Calculated properties

a-SiO₂ (4.1 OH/nm²), reaction [C5H9O2]* + HfCl4 → Cl* + [C5H9O2]HfCl3 at a full inhibitor layer of pivalic acid (bound by tBuCOOH + OH* → C5H9O2* + H2O; 2.8 per nm²), less one molecule per cell,, 1.45 nm² supercell | r2SCAN+rVV10 (remark: one patch of a glass that a learned potential made; the slab has a lower form) | reacting Hf-O distance at the transition state 2.41 Å | reacting Cl-Si distance at the transition state 2.57 Å | reacting Hf-Cl distance at the transition state 2.47 Å | reacting O-Si distance at the transition state 1.94 Å
clean Ru(0001), reaction [C7H5O]* + HfCp(NMe2)3 → NMe2* + [C7H5O]Hf(C5H5)(NMe2)2* (HfCp(NMe2)3 = (cyclopentadienyl)tris(dimethylamido)hafnium) at a full inhibitor layer of benzaldehyde (bound by benzaldehyde → C7H5O* + ½ H2; 2.5 per nm²), less one molecule per cell,, 1.57 nm² supercell | r2SCAN+rVV10 (remark: an unconfirmed saddle) | reacting Hf-O distance at the transition state 2.63 Å | reacting Hf-N distance at the transition state 2.30 Å | reacting N-Ru distance at the transition state 2.79 Å
a-HfO₂ (6.7 OH/nm²), reaction [C2H3O2]* + HfCp2Me2 → Me* + [C2H3O2]Hf(C5H5)2Me* (HfCp2Me2 = bis(cyclopentadienyl)dimethylhafnium) at a full inhibitor layer of acetic acid (bound by AcOH + OH* → C2H3O2* + H2O; 6.7 per nm²), less one molecule per cell,, 1.19 nm² supercell | r2SCAN+rVV10 (remark: an unconfirmed saddle; one patch of a glass that a learned potential made) | reacting Hf-O distance at the transition state 2.16 Å | reacting C-Hf distance at the transition state (shorter of two) 2.36 Å | reacting C-Hf distance at the transition state (longer of two) 3.15 Å